{"formula": "rupture of the Si–O bond of the HSQ model compound SiH(OSiH₃)₂–OSiH₃ by the combined action of HF and H₃O⁺ in aqueous media", "case": "associative alternative to the most favorable pathway found, 1 M etchant as a preformed complex, 3 added explicit waters", "xc": "LC-ωPBE-D3(BJ)/SMD//B3LYP-D4", "remark": "this method missed its lab check", "overall free-energy barrier ΔG‡ (25 °C, largest climb from the reactants or any earlier minimum) [kJ/mol]": 79.1}
{"formula": "TiO₂ etching in water (cluster Ti(OH)₃-OTi(OH)₃, Ti-O bond broken by 2 HF)", "case": "3 additional explicit water molecules, 1 M pre-associated etchant, alternative to the lowest pathway found, incoming group binds to the metal first", "xc": "LC-ωPBE-D3(BJ)/SMD//B3LYP-D4", "remark": "this method missed its lab check; the metal has fewer neighbors than in many solids, so may react far more easily than its film; the metal may hold too few waters; ωB97M-V's barriers on metals are below measured ones; forms with a further bridge, which can be much lower, were left out", "overall free-energy barrier ΔG‡ (25 °C, largest climb from the reactants or any earlier minimum) [kJ/mol]": 31.8}
{"formula": "aqueous cleavage of the Si-N bond of Si(SiH3)(NH2)2-NHSiH3 (a cluster model of silicon-rich nitride) by HF with H3O⁺", "case": "associative alternative to the most favorable pathway found, 1 M etchant as a preformed complex, 3 added explicit waters", "xc": "ωB97M-V/SMD//B3LYP-D4", "remark": "this method missed its lab check; ωB97M-V's Si-N barriers are far below those from measured etch rates", "overall free-energy barrier ΔG‡ (25 °C, largest climb from the reactants or any earlier minimum) [kJ/mol]": 34.4}
{"formula": "wet-etch reaction in which liquid water breaks the Si-Si bond of silicon modeled as a SiF₃-SiH₃ cluster", "case": "model with 3 extra explicit waters, reacting associatively in pure water", "xc": "r2SCAN-D4/SMD//B3LYP-D4", "remark": "this method missed its lab check", "overall free-energy barrier ΔG‡ (25 °C, largest climb from the reactants or any earlier minimum) [kJ/mol]": 87.8, "base-10 logarithm of the per-bond Eyring rate (s⁻¹) in neat water at 25 °C": -2.6}
{"formula": "wet-etch reaction in which liquid water breaks the Si-Si bond of silicon modeled as a Si(SiH₃)F₂-SiH₃ cluster", "case": "model with 3 extra explicit waters, reacting associatively in pure water", "xc": "r2SCAN-D4/SMD//B3LYP-D4", "remark": "this method missed its lab check", "overall free-energy barrier ΔG‡ (25 °C, largest climb from the reactants or any earlier minimum) [kJ/mol]": 71.2, "base-10 logarithm of the per-bond Eyring rate (s⁻¹) in neat water at 25 °C": 0.3}
{"formula": "aqueous silicon–silicon bond oxidation in the SiH₂(OH)–SiH₂OH cluster model of Si with peracetic acid as the oxidizer", "case": "microsolvated by 3 additional H2O, c(etchant) = 1 mol/L, oxidation in multiple steps", "xc": "ωB97M-V/C-PCM//B3LYP-D4", "remark": "this method missed its lab check", "overall free-energy barrier ΔG‡ (25 °C, largest climb from the reactants or any earlier minimum) [kJ/mol]": 78.7, "log10 of the Eyring rate constant per bond (s⁻¹) at 25 °C and 1 M etchant": -1.0}
{"formula": "silicon nitride wet-etch step in which aqueous H₃O⁺ breaks the Si-N bond of the model cluster Si(NH₂)₂(OH)-NHSiH₃ by acid hydrolysis", "case": "3 additional explicit waters, etchant concentration 1 mol/L, associative mechanism, alternative to the lowest-energy path located", "xc": "DLPNO-CCSD(T)/CBS//B3LYP-D4 plus ωB97M-V/SMD solvation", "remark": "this method missed its lab check; ωB97M-V's Si-N barriers are far below those from measured etch rates", "overall free-energy barrier ΔG‡ (25 °C, largest climb from the reactants or any earlier minimum) [kJ/mol]": 84.0}
{"formula": "the aqueous cleavage of the Ti-O bond of Ti(OH)3-OSi(OH)3 (a cluster model of a silicate of Ti) by H2O2 (keeping its O-O bond)", "case": "3 further explicit waters, etchant at 1 mol/L, a path on which the metal first binds the new group", "xc": "ωB97M-V/C-PCM//B3LYP-D4", "remark": "this method missed its lab check; a lower path may exist; the metal has fewer neighbors than in many solids, so may react far more easily than its film; the metal may hold too few waters; ωB97M-V's barriers on metals are below measured ones; forms with a further bridge, which can be much lower, were left out", "overall free-energy barrier ΔG‡ (25 °C, largest climb from the reactants or any earlier minimum) [kJ/mol]": 46.3, "log10 of the Eyring rate constant per bond (s⁻¹) at 25 °C and 1 M etchant": 4.7}